First-principles data

Formula; Space group; Functional; Result
Te3I2; C2/m; r²SCAN; "Vzz(I) 112.72 10²¹ V/m²; EFG asymmetry parameter η at I 0.01; ¹²⁷I NQR frequency ν2 (±3/2 ↔ ±5/2) 562.6 MHz"
MgPtI6; R-3; r²SCAN; "Vzz(I) 80.33 10²¹ V/m²; EFG asymmetry parameter η at I 0.42; ¹²⁷I NQCC 1336.4 MHz"
triclinic SnI2Cl6; #2; r²SCAN; "Vzz(I) 197.66 10²¹ V/m²; EFG asymmetry parameter η at I 0.00; ¹²⁷I NQR frequency ν2 (±3/2 ↔ ±5/2) 986.5 MHz"
HgICl; Cmc21; r2SCAN+rVV10; "Vzz(I) 66.76 10²¹ V/m²; EFG asymmetry parameter η at I 0.07; ¹²⁷I NQR frequency ν2 (±3/2 ↔ ±5/2) 332.8 MHz"